We ran r2SCAN on a substitutional W impurity at the Ta site (WTa) in tetragonal TaRhAl2 in P4/mmm, #123 (1 of 8 replaced) and found that its average DOS within approximately ±0.4 eV of the Fermi level is 0.326 states/eV per atom. We ran r2SCAN+D3(BJ)-ATM+SOC on a neutral Al-on-Mg antisite defect (AlMg) (14-fold site) in tetragonal Mg4La5Al in P4/mmm, #123 (supercell of 40 atoms) and found that its average DOS within approximately ±0.4 eV of the Fermi level is 0.914 states/eV per atom. We ran r2SCAN+rVV10 on orthorhombic Ni5Si2 in Cccm, #66 and found that its average DOS within approximately ±0.4 eV of the Fermi level is 0.567 states/eV per atom. We ran PBEsol on Nb substituting for Ti (next to 2 As, 3 Ga and 10 Ti) in Ti10Ga3As3 in P-62m (1 in 20) and found that its average DOS within approximately ±0.4 eV of the Fermi level is 0.781 states/eV per atom. When Ca3PdZn8 in C2/m is calculated with EV93, the average DOS within approximately ±0.4 eV of the Fermi level is 0.418 states/eV per atom. When a neutral Ag-on-Sn antisite defect (AgSn) (site 2 of 3) in tetragonal La2Ag3CuSn4 in P-4m2, #115 (supercell of 30 atoms) is calculated with vdW-DF2, the average DOS within approximately ±0.4 eV of the Fermi level is 0.430 states/eV per atom. We ran r2SCAN+rVV10 on a substitutional Li impurity at the Ga site (LiGa) in tetragonal FeCo5Ga2 in I4/mmm, #139 (1 of 8 replaced) and found that its average DOS within approximately ±0.4 eV of the Fermi level is 0.517 states/eV per atom, its DOS spin polarization near EF is -40.41 %, its net μ_spin per cell is 43.16 μB and its max. atomic spin moment ms is 3.047 μB. We ran r2SCAN on a substitutional Hf impurity at the Ta site (HfTa) (site 1 of 4) in triclinic ordered Ta1.6Nb0.4C in P-1, #2 (1 of 16 replaced) and found that its average DOS within approximately ±0.4 eV of the Fermi level is 0.272 states/eV per atom. We ran TPSS on rhombohedral Ir3Al4 in R-3m, #166 and found that its average DOS within approximately ±0.4 eV of the Fermi level is 0.394 states/eV per atom. When cubic La3CSb in Pm-3m, #221 is calculated with r2SCAN+SOC, the average DOS within approximately ±0.4 eV of the Fermi level is 0.679 states/eV per atom. We ran r2SCAN on a neutral Ca vacancy in Ca2AgGa6Sn in P-4m2 (30-atom cell) and found that its average DOS within approximately ±0.4 eV of the Fermi level is 0.256 states/eV per atom. When tetragonal Hf2FeIn in P4/mmm, #123 is calculated with HSE12, the average DOS within approximately ±0.4 eV of the Fermi level is 0.424 states/eV per atom. When triclinic La6Ge3I5 in P-1, #2 is calculated with HSE06, the average DOS within approximately ±0.4 eV of the Fermi level is 0.206 states/eV per atom. We ran LDA on hexagonal HfTe2 in P6_3mc, #186 (remark: doubtful) and found that its average DOS within approximately ±0.4 eV of the Fermi level is 0.246 states/eV per atom. We ran r2SCAN+D3(BJ)-ATM on a substitutional In impurity at the Ge site (InGe) in orthorhombic Cu2GeS3 in Imm2, #44 (1 of 5 replaced) and found that its average DOS within approximately ±0.4 eV of the Fermi level is 0.245 states/eV per atom. We ran r2SCAN on a neutral Y vacancy (VY) in cubic Y4Si3 in I-43d, #220 (supercell of 28 atoms) and found that its average DOS within approximately ±0.4 eV of the Fermi level is 0.471 states/eV per atom.